First-principles data

ordered Ga0.75Al0.25P0.25As0.75 (Pc, monoclinic), neutral Ga_i, supercell size: 32 atoms, reference: pure elements by HSE06 hybrid DFT (remark: doubtful: it includes the strain energy of another functional's geometry) → E_f 2.85 eV
Co3Ni5 (P2/m, monoclinic), neutral C_i, supercell size: 32 atoms, chemical potential limit: Ni-rich by r2SCAN meta-GGA → E_f 1.08 eV
NaAcFeH6 (P3m1, trigonal), neutral V_Na, supercell size: 54 atoms, reference: pure elements by MS0 (remark: doubtful: it includes the strain energy of another functional's geometry) → E_f 1.98 eV
AuNi5Se8 (F-43m), neutral Se vacancy (next to 4 Ni), 28-atom cell, from the pure elements by HSE06 hybrid DFT (remark: doubtful: it includes the strain energy of another functional's geometry) → E_f 1.16 eV
Ni3InSnSe2 (R-3m), neutral Se vacancy, 28-atom cell, from the pure elements by r²SCAN+SOC → E_f 2.18 eV
Ta8Al (I4/mmm), neutral Ta vacancy (next to 2 Al and 12 Ta), 27-atom cell, Al-rich by DFT (PBEsol) → E_f 2.69 eV
Hf2Pd (Fd-3m, cubic), neutral Pd_Hf (14-fold site), supercell size: 24 atoms, chemical potential limit: Hf-rich by SOGGA (remark: doubtful: it includes the strain energy of another functional's geometry) → E_f 1.11 eV
Ca2Ir4ZnGa3 (P-4m2, tetragonal), neutral Ga_Ir (site 3 of 3), supercell size: 30 atoms, reference: pure elements by PET-OMat-S (machine-learned potential) → E_f 0.41 eV
TiMo3C2N2 (P3m1, trigonal), neutral V_Mo (site 3 of 3), supercell size: 32 atoms, reference: pure elements by HSE06 hybrid DFT (remark: doubtful: it includes the strain energy of another functional's geometry) → E_f 3.75 eV
Ga7P6As (R3m), neutral P-on-Ga antisite (site 2 of 7), 42-atom cell, from the pure elements by DFT (PBEsol) → E_f 2.71 eV
wurtzite CdTe (P63mc), neutral Te-on-Cd antisite, 36-atom cell, Te-rich by PET-MAD-S 1.6 (machine-learned potential) → E_f 1.59 eV
ordered Hf0.25Zr0.5Ti0.25Si2 (Amm2, orthorhombic), neutral Hf_Zr, supercell size: 36 atoms, reference: pure elements by DFT (PBEsol) → E_f 0.29 eV